{"compound": "Cs2LiPO4", "space_group": "#36", "method": "r²SCAN", "single-axis rms displacement u_rms (Cs, 298 K) [angstrom]": 0.131, "single-axis rms displacement u_rms (Li, 298 K) [angstrom]": 0.124, "single-axis rms displacement u_rms (P, 298 K) [angstrom]": 0.102, "single-axis rms displacement u_rms (O, 298 K) [angstrom]": 0.128}
{"compound": "SrLa4ON4", "space_group": "#87", "method": "r²SCAN", "mean atomic volume [Å^3/atom]": 18}